Computed values

We ran harmonic transition-state theory on RPBE//rev-vdW-DF2 on the reaction Ru(cymene)(chd)* → Ru(cyclo[CH2CHCHCHCHCH])(cymene)* + H* on Ru(10-15) precovered with 5.9 CO per nm² (1.69 nm² cell, chd: 1,3-cyclohexadiene, cymene: p-cymene) (remark: the barrier may be too high, as the path starts above the reactants' lowest state; any barrier to entering the layer is left out; may be too fast, as any rise to the separated fragments isn't counted) and found that its common logarithm of the reaction probability per surface collision from the gas phase at 300 °C, layer blocking not included is -22.8.
When the elementary step MoO2Br2* → MoO2Br* + Br* on CO-covered Mo(321) with 7.2 preadsorbed CO per nm² (1.11 nm² cell) is calculated with harmonic transition-state theory on RPBE//rev-vdW-DF2 (remark: the saddle has no imaginary mode on a rigid slab; the layer rearranges into a higher form than its reference, and a lower one may exist; may be too fast, as any rise to the separated fragments isn't counted), the common logarithm of the reaction probability per surface collision from the gas phase at 300 °C, layer blocking not included is 0.0.